Calculated properties

We ran r²SCAN+rVV10 on neutral antisite sulfur on the tellurium sublattice (S_Te) (next to 2 Ge and 1 Sn) in Sn₂Ge₂STe₃ (space group No. 6) (32-atom host supercell, chemical potentials taken from the elemental phases) and found that its E_f is -0.39 eV.

We ran vdW-DF-C09 on a neutral sulfur vacancy (V_S) (site 1 of 3) in Ba₂SiS₄ (space group No. 11) (28-atom host supercell, chemical potentials taken from the elemental phases) (remark: doubtful: it includes the strain energy of another functional's geometry) and found that its E_f is 3.33 eV.

When a neutral Ti-on-Cu antisite in TiCuAl6 (space group P4/mmm) (32-atom cell, from the pure elements) is calculated with PBEsol, the E_f is -1.62 eV.

We ran r2SCAN on neutral antisite tin on the gold sublattice (Sn_Au) in Sn₂AuNi₅ (space group No. 40) (48-atom host supercell, chemical potentials taken from the elemental phases) and found that its E_f is 0.56 eV.

When a neutral Ni vacancy (next to 9 Ni and 1 P) in LaNi8P2 (space group C2/m) (33-atom cell, from the pure elements) is calculated with rMS-RPBEl (remark: doubtful: it includes the strain energy of another functional's geometry), the E_f is 1.53 eV.

We ran PBEsol on a neutral oxygen vacancy (V_O) (next to 1 Nb) in NbSr₂O₄ (space group No. 139) (35-atom host supercell, chemical potentials taken from the elemental phases) and found that its E_f is 5.72 eV.

We ran r2SCAN on a neutral Pd-on-Zr antisite (next to 5 Ge, 6 Pd and 4 Zr) in ZrPdGe (space group P21/m) (36-atom cell, from the pure elements) and found that its E_f is 2.23 eV.

We ran r2SCAN on a neutral gold vacancy (V_Au) in CuAu₂RhBa₈ (space group No. 10) (24-atom host supercell, chemical potentials taken from the elemental phases) and found that its E_f is 1.57 eV.

When a neutral calcium vacancy (V_Ca) in Ni₂CaP₂O₈ (space group No. 148) (52-atom host supercell, chemical potentials taken from the elemental phases) is calculated with r²SCAN+rVV10 (remark: doubtful: it includes the strain energy of another functional's geometry), the E_f is 10.15 eV.

We ran PET-OMat-S (machine-learned potential) on a neutral carbon self-interstitial (Cᵢ) in Cr₂Hf₄CN₅ (space group No. 164) (48-atom host supercell, chemical potentials taken from the elemental phases) and found that its E_f is 2.36 eV.

When a neutral sulfur vacancy (V_S) (site 1 of 3) in Zn₅CdS₃Se₃ (space group No. 146) (24-atom host supercell, chemical potentials taken from the elemental phases) is calculated with HSE06, the E_f is 3.87 eV.

We ran PBEsol+D3 on the neutral hydrogen interstitial (Hᵢ) in Na₂K₃RbAs₂ (space group No. 156) (32-atom host supercell, chemical potentials taken from the elemental phases) (remark: doubtful: it includes the strain energy of another functional's geometry) and found that its E_f is 0.40 eV.

When a neutral carbon vacancy (V_C) (next to 2 Si and 2 W) in Ti₂WSiC₄ (space group No. 6) (32-atom host supercell, chemical potentials taken from the elemental phases) is calculated with r2SCAN, the E_f is 1.79 eV.

We ran OFR2 on a neutral silver vacancy (V_Ag) (15-fold site) in Zn₃Ag₄ (space group No. 65) (supercell of 28 atoms, under zinc-rich conditions) (remark: doubtful: it includes the strain energy of another functional's geometry) and found that its E_f is 0.81 eV.

We ran PBEsol on a neutral Pd-on-Mg antisite in SrMgPdSi2 (space group I-4m2) (25-atom cell, from the pure elements) and found that its E_f is -0.88 eV.

We ran PET-MAD-S 1.6 (machine-learned potential) on neutral antisite tantalum on the aluminum sublattice (Ta_Al) in Al₂Ta₅TiC₄ (space group No. 164) (48-atom host supercell, chemical potentials taken from the elemental phases) and found that its E_f is 0.87 eV.